{"formula": "VCoSi", "sg": "F-43m", "xc": "DFT-LDA", "direction-averaged hole mass m_h (harmonic mean) [m_0]": 0.644}
{"formula": "NaLi2MoO4", "sg": "P-42c, tetragonal", "xc": "r²SCAN", "direction-averaged hole mass m_h (harmonic mean) [m_0]": 2.568, "highest spin magnetic moment among all atomic sites [μB]": 0.715, "median of the optical transition energies [eV]": 7.514, "E − E(I-42m ordering) [meV atom⁻¹]": 28.16}
{"formula": "BaNb6O16", "sg": "Amm2", "xc": "GGA-PBEsol", "remark": "doubtful", "direction-averaged hole mass m_h (harmonic mean) [m_0]": 2.471}
{"formula": "BaSiCl6", "sg": "Fm-3m, cubic", "xc": "HSE", "remark": "doubtful", "direction-averaged hole mass m_h (harmonic mean) [m_0]": 2.948}
{"formula": "C5H4N2O3S2", "sg": "P-1", "xc": "HSE06+D3", "remark": "doubtful", "direction-averaged hole mass m_h (harmonic mean) [m_0]": 2.014}
{"formula": "LiNbO3-type MgTiO3", "sg": "R3c", "case": "+1.5% uniaxial strain along [1-100]", "xc": "GGA-PBEsol", "direction-averaged hole mass m_h (harmonic mean) [m_0]": 1.933, "E_strained − E_unstrained [meV atom⁻¹]": 1.672, "applied uniaxial stress (σ > 0 for tension) [GPa]": 3.485}
{"formula": "C22H18O2", "sg": "P-1", "xc": "rev-vdW-DF2", "remark": "doubtful", "direction-averaged hole mass m_h (harmonic mean) [m_0]": 3.943}
{"formula": "CF3I", "sg": "Cmce, orthorhombic", "case": "external pressure of 0.5 GPa", "xc": "DFT-LDA", "direction-averaged hole mass m_h (harmonic mean) [m_0]": 1.591}
{"formula": "indium(III) bromide", "case": "two-dimensional structure", "xc": "r²SCAN", "remark": "doubtful", "direction-averaged hole mass m_h (harmonic mean) [m_0]": 1.020}
{"formula": "Al2SSe2", "sg": "I4_1md, tetragonal", "case": "external pressure of 4 GPa", "xc": "r²SCAN", "direction-averaged hole mass m_h (harmonic mean) [m_0]": 0.463}
{"formula": "Na2H4InO4I", "sg": "P4/nmm", "xc": "GGA-PBEsol", "direction-averaged hole mass m_h (harmonic mean) [m_0]": 1.171}
{"formula": "C14H8S2", "sg": "P2_1/c, monoclinic", "case": "external pressure of 8 GPa", "xc": "r2SCAN+D4", "direction-averaged hole mass m_h (harmonic mean) [m_0]": 1.276}
{"formula": "Cu2MoSe4", "sg": "I-42m", "xc": "TASK", "direction-averaged hole mass m_h (harmonic mean) [m_0]": 0.850}
{"formula": "ordered Sc0.2Al0.8N", "sg": "Immm, orthorhombic", "case": "-3.6% (001) biaxial strain", "xc": "DFT-LDA", "direction-averaged hole mass m_h (harmonic mean) [m_0]": 0.569}
{"formula": "ordered Sr0.8Ba0.2O", "sg": "I4/m, tetragonal", "xc": "r²SCAN", "remark": "doubtful", "direction-averaged hole mass m_h (harmonic mean) [m_0]": 0.920}
{"formula": "C8H7BrO2Ru", "sg": "P-1", "xc": "rVV10", "remark": "doubtful", "direction-averaged hole mass m_h (harmonic mean) [m_0]": 6.722}
{"formula": "Mg4ZnSeTe4", "sg": "R3m", "xc": "AM05", "direction-averaged hole mass m_h (harmonic mean) [m_0]": 0.385}
{"formula": "CH4N2Se", "sg": "Pnma, orthorhombic", "case": "in the CH4N2S lattice", "xc": "OFR2", "remark": "doubtful", "direction-averaged hole mass m_h (harmonic mean) [m_0]": 1.097}
{"formula": "La5AgS8", "sg": "I-4, tetragonal", "case": "+0.8% (100) biaxial strain", "xc": "r²SCAN", "remark": "doubtful", "direction-averaged hole mass m_h (harmonic mean) [m_0]": 1.115}
{"formula": "LiAuCl2", "sg": "R-3m, rhombohedral", "xc": "rVV10", "remark": "doubtful", "direction-averaged hole mass m_h (harmonic mean) [m_0]": 1.066}
{"formula": "C12H12Br12", "sg": "P-1, triclinic", "xc": "optPBE-vdW", "remark": "doubtful", "direction-averaged hole mass m_h (harmonic mean) [m_0]": 3.182}
{"formula": "guanajuatite (bismuth selenide)", "case": "+0.75% (001) biaxial strain", "observed": "unstrained Bi2Se3 (R-3m): hole mass 0.125 m_e", "xc": "GGA-PBEsol", "remark": "doubtful", "direction-averaged hole mass m_h (harmonic mean) [m_0]": 0.310}
{"formula": "KAg3HgC6N6", "sg": "P312, trigonal", "xc": "r²SCAN", "remark": "doubtful: it relaxed to a cell whose proportions differ from the given one's by over 8%", "direction-averaged hole mass m_h (harmonic mean) [m_0]": 0.835}
{"formula": "CdZnSnO4", "sg": "Pmma", "case": "-3% uniaxial strain along [001]", "xc": "optB88-vdW", "remark": "doubtful", "direction-averaged hole mass m_h (harmonic mean) [m_0]": 3.266}
{"formula": "C20H14N2", "sg": "P-1, triclinic", "case": "external pressure of 3 GPa", "xc": "r2SCAN+D3(BJ)", "direction-averaged hole mass m_h (harmonic mean) [m_0]": 2.451}
{"formula": "C10H4Br4N2", "sg": "Cc", "case": "at 6 GPa", "xc": "r2SCAN-L", "remark": "doubtful", "direction-averaged hole mass m_h (harmonic mean) [m_0]": 2.260}
{"formula": "RbK2Cu3Sb2", "sg": "R-3m, rhombohedral", "xc": "DFT-LDA", "direction-averaged hole mass m_h (harmonic mean) [m_0]": 0.572}
{"formula": "CdAl4SbAs3Se", "sg": "Pm, monoclinic", "case": "(100) plane strained biaxially by +2.25%, remaining dimensions unchanged", "xc": "mBEEF", "direction-averaged hole mass m_h (harmonic mean) [m_0]": 0.317}
{"formula": "Rb2PtC6N6", "sg": "P-31m, trigonal", "case": "in the K2PtC6N6 lattice", "xc": "GGA-PBEsol", "remark": "doubtful", "direction-averaged hole mass m_h (harmonic mean) [m_0]": 3.854}
{"formula": "orthorhombic ZnSiN2", "sg": "Pna21", "case": "+3% shear strain between [001] and [100]", "xc": "MS-B86bl", "direction-averaged hole mass m_h (harmonic mean) [m_0]": 1.176}
{"formula": "C5H10CdN4O4S2", "sg": "P2_12_12_1, orthorhombic", "case": "external pressure of 4 GPa", "xc": "rVV10", "remark": "doubtful", "direction-averaged hole mass m_h (harmonic mean) [m_0]": 3.649}
{"formula": "AgNCO", "sg": "Cmcm, orthorhombic", "case": "external pressure of 8 GPa", "xc": "DFT-LDA", "direction-averaged hole mass m_h (harmonic mean) [m_0]": 0.699}